Crystal & Symmetry & Theory & Result \\
\hline
KMn4O8 & I4/m & DFT-PBEsol & shear modulus μ 62 GPa; modulus of elasticity in tension 165 GPa \\
LiSr$_{2}$AlSb$_{2}$Se & P2/m & DFT-r2SCAN & density 4.38 g cm⁻³; energy above the convex hull of competing phases 5 meV atom⁻¹; cohesive energy 3.59 eV per atom \\
CeTh7O16 & Fmmm & DFT-r2SCAN & volume per atom 14.5 Å3/atom \\
CoRh$_{2}$Zn & Fm-3m & OFR2 & heat of formation -0.10 eV per atom \\